First-principles data

crystal  space group  method  remark  closest approach in energy of the next band to the lowest conduction band in the vicinity of the CBM [eV]  vertical energy gap from the conduction band edge to the next band up [eV]
Ag$_2$SnF$_6$  P-31m, trigonal  r²SCAN+rVV10  or more  5.00  5.00